According to DFT (PBEsol), a ZrCoGe(100) slab (P4/nmm, No. 129) (film 3.8 angstroms in thickness) has a specific surface energy of 2.24 J m-2.

According to HISS, Mo₂Ir₃Co₃ (P6̄m2, No. 187) (remark: doubtful: the cells may be in different spin or electronic states, so their differences needn't come from the stated change) has a D(E) averaged from about 0.4 eV below to about 0.4 eV above E_F of 0.321 states/eV per atom, a DOS spin polarization near E_F of 12.43 % and a largest local magnetic moment (spin contribution) of 1.982 μB.

At the DFT (PBEsol) level, a RbNaO(100) slab (P4/nmm, No. 129) (film 8.1 angstroms in thickness) shows a valence band maximum below the vacuum level of 2.04 eV.

At the HSE03 level, a neutral Zr-on-Co antisite in Zr4CoCu3 (Pmm2) (32-atom cell) shows a D(E) averaged from about 0.4 eV below to about 0.4 eV above E_F of 0.837 states/eV per atom.